Task: estimate the B2GP-PLYP-D3(BJ)//ωB97X-D3(BJ) result for the gas-phase dissociative ionization e⁻ + BMe(OH2) → B(OH2)⁺ + CH3 + 2 e⁻ (remark: not checked against measurements).
Answer: 0 K thermochemical threshold energy 10.12 eV

Q: What does r2SCAN-D4//ωB97X-D3(BJ) give for the gas-phase dissociation CuO → Cu + O (remark: not checked against measurements)?
A: The energy required to break the bond at T = 0 K is 3.16 eV.

Task: estimate the r2SCAN+rVV10 with PBEsol's Born charges and ε∞ result for TiO2:Zr (rutile, 1 Zr_Ti in 8 f.u.) ((110) film at -2% biaxial strain, space group Imm2, the ideal rutile cell's axes a ≤ b, single domain at 0 K and fixed strain) (remark: this method missed its lab check; for one orientation of the dopants; undoped rutile TiO2 comes out much too soft).
Answer: lowest eigenvalue of ε(0) 83.7, intermediate principal component of the diagonalized static dielectric tensor 102 and max. principal static k-value 146

Q: What does PBEsol give for α-molybdenum monoboride (r2SCAN-relaxed structure)?
A: The ballistic conductance per unit area across the (001) plane is 0.592 ×10¹⁵ S/m², the ballistic conductance per unit area across the (100) plane is 0.782 ×10¹⁵ S/m², the ballistic conductance per unit area across the (110) plane is 0.761 ×10¹⁵ S/m², the ballistic conductance per unit area across the (101) plane is 0.778 ×10¹⁵ S/m² and the ballistic conductance per unit area across the (111) plane is 0.759 ×10¹⁵ S/m².

Task: estimate the LDA result for the ilmenite polymorph of PbHfO3 (at zero stress) (remark: not checked against measurements; the ilmenite-type cell's phonons weren't tested).
Answer: energy with the perovskite phase taken as zero 319.4 meV per formula unit

Q: What does r2SCAN + T-matrix and Boltzmann transport give for Ge on Ga's site in zinc-blende GaSb [F-43m] (charge +1, no free-carrier scattering, 1e20 defects/cm³) (remark: this method missed its lab check on dopants that give free carriers; the defect's scattering is probably a little low; the change in the bonds probably reaches beyond the atoms calculated)?
A: The avg. phonon-defect relaxation rate 1/τ_def (f = 0.5 THz) is 0.0026 ns⁻¹, the avg. phonon-defect relaxation rate 1/τ_def (f = 1 THz) is 0.051 ns⁻¹, the avg. phonon-defect relaxation rate 1/τ_def (f = 1.5 THz) is 2.0 ns⁻¹, the avg. phonon-defect relaxation rate 1/τ_def (f = 2 THz) is 6.4 ns⁻¹ and the avg. phonon-defect relaxation rate 1/τ_def (f = 3 THz) is 0.67 ns⁻¹.

Task: estimate the r2SCAN result for the 12 O atoms (those within 4 Å of the defect) at an O vacancy (charge +2; the missing O was bonded to 1 In and 2 Ga; nearest metals In at 2.0 Å, Ga at 2.6 Å, Ga at 2.7 Å, Zn at 3.1 Å and Zn at 3.3 Å) in amorphous indium gallium zinc oxide with an atomic ratio of In:Ga:Zn = 2:1:1 (remark: not checked against measurements; a learned potential made the glass; without the cell's charged background, about 0.2 eV higher per unit of positive charge).
Answer: average initial-state O 1s BE shift vs. the same atoms in the defect-free cell 0.23 eV

Q: What does PBE0-D3(BJ)//ωB97X-D3(BJ) give for the gas-phase ion-pair formation e⁻ + ZrHCl2 → ZrCl2⁺ + H⁻ + e⁻ (remark: not checked against measurements)?
A: The 0 K thermochemical threshold energy is 9.59 eV.

Task: estimate the r2SCAN+rVV10 result for tetragonal (P42/nmc) Hf0.5Zr0.5O2 with Al on 12.5% of the cation sites and F on 6.25% of the anion sites (stress-free, one quasi-random Hf14Zr14Al4O60F4 cell) (remark: not checked against measurements; the tetragonal cell is distorted, and is tetragonal only on average).
Answer: calculated energy gap (counting any defect levels) 4.57 eV

Q: What does transition-state theory on r2SCAN+rVV10 give for tricarbonyl(trimethylenemethane)ruthenium adsorbed on a full inhibitor layer of benzotriazole (bound by benzotriazole → C6H4N3* + ½ H2; 5.0 per nm²), less one molecule per cell, on bare (100) face of TiN (10 Pa gas pressure, 1.78 nm² cell) (remark: not checked against measurements; with estimated vibrations)?
A: The log10 of the equilibrium site occupancy (fraction of sites) by the intact molecule at 250 °C, neglecting reactions is -10.2.

Q: What does HSE06 ΔSCF on r2SCAN+rVV10 geometries give for an F atom (in a molecule with no bond to the surface; bonded to C; one of 3 alike) of intact adsorbed CHF3 on bare a-InGaZnO4 (at a coverage of 0.86/nm²) (remark: its lab check passed, but had no case like this; one small patch, and a learned potential made the glass)?
A: The F 1s core-level binding energy (CLBE, from the surface's pre-adsorption vacuum level, aligned to one measured peak) is 694.28 eV.

Task: estimate the RPBE result for interstitial C at the coincidence interface of C54 TiSi2(001) with bcc Ta(110) (one solute atom per 1.18 nm², matched at 6:15 surface cells, rotated by 10.7°, Ta strained by 1.6% and 0.2%, with a the shortest axis and c the longest) (remark: not checked against measurements; an idealized interface, with no sites tried inside the Ta).
Answer: segregation energy for the energetically preferred site, interstitial solute in bulk TiSi2 as reference (negative = stable segregation) -3.13 eV

Q: What does ωB97X-D3(BJ) give for the gas-phase reaction Mo(CO)5 + Si(OH)2(OSiH3)2 → MoH(OSi(OH)(OSiH3)2)(CO)5 (second reactant: a molecular model of a geminal silanol; surface modeled: silica)?
A: The Mo Hirshfeld charge (first reactant) is 0.27 e, the second reactant's reacting H–O bond length is 0.96 Å and the BO_Mayer(H–O) of the reacting bond in reactant 2 is 0.93.

Task: estimate the RPBE on rescaled rev-vdW-DF2 geometries result for P_W in WSi2(112) (tetragonal, Si-terminated, site depth 3.1 Å) (remark: the same calculation in rev-vdW-DF2 missed its lab check on pure metals; metastable, as a structure with a displaced host atom lies lower).
Answer: formation energy of substitutional P at the W site relative to PH3(g) − 3/2 H2(g) and W(s) 3.44 eV and seg. energy (ref. like site at depth 5.1 Å, negative favors this site) -0.61 eV

Q: What does RPBE on rescaled r2SCAN geometries give for nickel monoaluminide [Pm-3m] (remark: not checked against measurements)?
A: The area-normalized bulk ballistic conductance G_bal/A along [10-1] at 300 K is 0.997 ×10¹⁵ S/m².

Q: What does r2SCAN give for an O atom (bonded to 3 In and 1 Zn; 2.87 Å from the defect) at an O vacancy holding two H (charge +2; as one H on metal and a hydroxyl; the missing O was bonded to 2 In and 2 Ga; nearest metals Ga at 1.8 Å, Ga at 2.2 Å, In at 2.4 Å, In at 2.5 Å and Zn at 3.5 Å) in amorphous indium gallium zinc oxide with an atomic ratio of In:Ga:Zn = 4:2:3 (remark: not checked against measurements; a learned potential made the glass; without the cell's charged background, about 0.2 eV higher per unit of positive charge; with the core hole its sign may differ)?
A: The O 1s binding energy shift in the initial-state approximation, relative to the O mean in the pristine film is 0.26 eV and the initial-state ΔBE(O 1s) vs. the same atom without the defect is 0.34 eV.